NbVO₄ (space group Cmmm, orthorhombic), -1% biaxial strain in the (010) plane by GGA-PBEsol → longest distance from O to its first shell of neighbours 2.005 Å, strain normal to the (010) plane 0.463 %